Compound	Case	Theory	Remark	Result
oxygen vacancy (V_O) in amorphous indium gallium zinc oxide with In:Ga:Zn = 2:3:1	174-atom sample no. 8	HISS + transition-state theory with r2SCAN prefactors	a learned potential made the glass; not checked against measurements; corrected for the glass's own relaxation	log10 of the defect diffusion coefficient in cm²/s for charge state +2 at 100 °C -21.6; log10 of the defect diffusion coefficient in cm²/s for charge state +2 at 200 °C -17.0; log10 of the defect diffusion coefficient in cm²/s for charge state +2 at 300 °C -14.0; log10 of the defect diffusion coefficient in cm²/s for charge state +2 at 400 °C -12.0
interstitial H in a-InGaZnO4 at a reduced density of 5.53 g/cm³	168-atom sample no. 4	DD-PBE0 + transition-state theory with r2SCAN prefactors	a learned potential made the glass; the activation energy is too high, to judge by measurements; corrected for the glass's own relaxation	log10 D (cm²/s) at 100 °C, EF at the CBM, with trapping in charge state -1 -24.3; log10 D (cm²/s) at 200 °C, EF at the CBM, with trapping in charge state -1 -19.2
oxygen vacancy (V_O) in amorphous indium gallium zinc oxide with In:Ga:Zn = 2:1:2	mean over samples	HSE06 (relaxed in HSE06) + transition-state theory with r2SCAN prefactors	a learned potential made the glass; not checked against measurements	log10 of the defect diffusion coefficient in cm²/s for charge state +2 at 100 °C -20.9
interstitial H in amorphous In-Mg oxide (In:Mg = 5:1)	145-atom sample no. 3	r2SCAN + transition-state theory	a learned potential made the glass; the activation energy is too high, to judge by measurements on In-Ga-Zn oxides	log10 of the defect diffusion coefficient in cm²/s for charge state +1 at 100 °C -17.7; log10 of the defect diffusion coefficient in cm²/s for charge state +1 at 200 °C -14.1; log10 of the defect diffusion coefficient in cm²/s for charge state +1 at 300 °C -11.9; log10 of the defect diffusion coefficient in cm²/s for charge state +1 at 400 °C -10.3
hydrogen interstitial defect in a-In-Si-O, In/Si = 14/1	mean over samples	DD-PBE0 + transition-state theory with r2SCAN prefactors	a learned potential made the glass; the activation energy is too high, to judge by measurements on In-Ga-Zn oxides	log10 of the defect diffusion coefficient in cm²/s for charge state +1 at 100 °C -17.9; log10 of the defect diffusion coefficient in cm²/s for charge state +1 at 200 °C -14.4; log10 of the defect diffusion coefficient in cm²/s for charge state +1 at 300 °C -12.2; log10 of the defect diffusion coefficient in cm²/s for charge state +1 at 400 °C -10.6
interstitial H in amorphous In-Si-Zn oxide (In:Si:Zn = 3:1:2)	145-atom sample no. 6	HISS + transition-state theory with r2SCAN prefactors	a learned potential made the glass; the activation energy is too high, to judge by measurements on In-Ga-Zn oxides	log10 of the defect diffusion coefficient in cm²/s for charge state +1 at 100 °C -18.0; log10 of the defect diffusion coefficient in cm²/s for charge state +1 at 200 °C -14.6; log10 of the defect diffusion coefficient in cm²/s for charge state +1 at 300 °C -12.4; log10 of the defect diffusion coefficient in cm²/s for charge state +1 at 400 °C -10.8